Calculated properties

With VASP (r²SCAN), we obtain for InP with 1×10¹⁴ cm⁻³ Cd at +0.52% strain an E_b of 43.0 meV, a r_rms of 2.39 nm and a freezeout temperature of 61.4 K.